| Crystal | Space group | Case | Theory | Remark | Result |
|---|---|---|---|---|---|
| Sr2NaKCl6 | R3, rhombohedral | -2.4% biaxial strain in the (10-10) plane, other dimensions held | r²SCAN | doubtful | hole mass (harmonic mean over directions) 1.573 m_e |
| C10H8BrN3O2 | P2_1/m, monoclinic | - | EV93 | doubtful: the k-points may have missed a band edge, or a crossing of bands | hole mass (harmonic mean over directions) 6.112 m_e |
| BeAs2 | C2/c, monoclinic | at 12 GPa | TM | - | hole mass (harmonic mean over directions) 0.177 m_e |
| Al4Ga2P5As | Cm, monoclinic | +2% biaxial strain in the (001) plane | LDA | - | hole mass (harmonic mean over directions) 0.278 m_e |
| Pb5Te2I6 | C2/m, monoclinic | - | r²SCAN+rVV10 | - | hole mass (harmonic mean over directions) 1.198 m_e |
| Bi2SeO6 | Ccce | - | r²SCAN | doubtful | hole mass (harmonic mean over directions) 1.576 m_e |
| C26H12S8 | P-1, triclinic | - | PBEsol+D3(BJ) | doubtful | hole mass (harmonic mean over directions) 1.180 m_e |
| CdZn2HgSe4 | I-4 | - | GLLB-SC | - | hole mass (harmonic mean over directions) 0.182 m_e |
| Bi2TeO6 | Cmce | at 3 GPa | GGA-PBEsol | - | hole mass (harmonic mean over directions) 3.380 m_e; median energy of the optical transitions 6.570 eV |
| Pt3Ti3Ge2Si | Imm2, orthorhombic | +1.6% biaxial strain in the (001) plane | GGA-PBEsol | - | hole mass (harmonic mean over directions) 0.701 m_e; energy relative to the unstrained cell 5.219 meV/atom; mean in-plane stress, positive in tension 3.143 GPa |
| InCrO4 | P-3m1, trigonal | on the lattice of MoInO4 | HSE | doubtful | hole mass (harmonic mean over directions) 4.146 m_e |
| PbCaK2I6 | Fm-3m, cubic | - | LDA | doubtful | hole mass (harmonic mean over directions) 1.055 m_e |
| magnesium germanium nitride (MgGeN2) | R-3m, rhombohedral | - | r²SCAN+D3(BJ) | - | hole mass (harmonic mean over directions) 0.684 m_e |
| LiBSe2 | I-42d | - | GGA-PBEsol | - | hole mass (harmonic mean over directions) 0.362 m_e; shear modulus (Hill average) 27.72 GPa; Young's modulus (Hill average) 71.70 GPa; elastic constant C11 106.2 GPa; elastic constant C12 27.58 GPa |
| CH8N4O4Se | P-1, triclinic | on the lattice of CH8N4O4S | HSE06+D3(BJ) | doubtful | hole mass (harmonic mean over directions) 4.862 m_e |
| AgNa5As2S8 | Pm, monoclinic | +1.5% uniaxial strain along [010], other dimensions held | r²SCAN | doubtful | hole mass (harmonic mean over directions) 2.826 m_e |
| Pb3STe2 | Immm, orthorhombic | +3% biaxial strain in the (010) plane | r²SCAN | - | hole mass (harmonic mean over directions) 0.151 m_e; energy relative to the unstrained cell 20.23 meV/atom; mean in-plane stress, positive in tension 3.118 GPa |
| cubic double perovskite CdWSr2O6 | Fm-3m, cubic | - | HSE | doubtful | hole mass (harmonic mean over directions) 0.610 m_e |
| CH6N4O4 | P2_1/c, monoclinic | at 8 GPa | r²SCAN+D3(BJ) | - | hole mass (harmonic mean over directions) 2.137 m_e |
| C8H6N2O2Se4 | P-1 | at 1.5 GPa | BEEF-vdW | - | hole mass (harmonic mean over directions) 0.318 m_e |
| SrZnGeSe4 | Ama2 | - | r²SCAN | - | hole mass (harmonic mean over directions) 0.803 m_e |
| C21H12OTe2 | P2/c, monoclinic | - | PBEsol+D3 | - | hole mass (harmonic mean over directions) 1.164 m_e |
| zinc blende beryllium telluride | - | +1.2% uniaxial strain along [110] | WC | - | hole mass (harmonic mean over directions) 0.284 m_e |
| NaSrSbCl6 | P312 | on the lattice of NaCaSbCl6 | GGA-PBEsol | - | hole mass (harmonic mean over directions) 1.192 m_e; shear modulus (Hill average) 7.28 GPa; Young's modulus (Hill average) 19.84 GPa; elastic constant C11 38.41 GPa; elastic constant C12 26.00 GPa |
| Si2H2Cl4 | P21/c | - | r²SCAN | doubtful | hole mass (harmonic mean over directions) 5.884 m_e |
| beta-tridymite silica | - | +3.6% shear strain between [1-100] and [0001] | BLYP | doubtful | hole mass (harmonic mean over directions) 1.500 m_e |
| CuNb2O6 | C2/m | - | LDA+U | not the ground state; doubtful | hole mass (harmonic mean over directions) 1.706 m_e |
| C7H7NO2S4 | P2_1/c, monoclinic | at 1 GPa | rVV10 | doubtful | hole mass (harmonic mean over directions) 4.519 m_e |
| Al2LuYO6 | P-3m1, trigonal | +2% uniaxial strain along [1-100], other dimensions held | GGA-PBEsol | - | hole mass (harmonic mean over directions) 1.209 m_e; energy relative to the unstrained cell 3.494 meV/atom; uniaxial stress, positive in tension 5.213 GPa |
| NbRb3O4 | I-42m, tetragonal | - | r²SCAN | - | hole mass (harmonic mean over directions) 3.856 m_e |
| RaSnH6 | R-3 | - | r²SCAN | - | hole mass (harmonic mean over directions) 1.318 m_e; shear modulus (Hill average) 18.13 GPa; Young's modulus (Hill average) 44.83 GPa; elastic constant C11 57.65 GPa; elastic constant C12 9.86 GPa |
| Lu2S2Te | P-3m1 | - | SOGGA | - | hole mass (harmonic mean over directions) 0.313 m_e |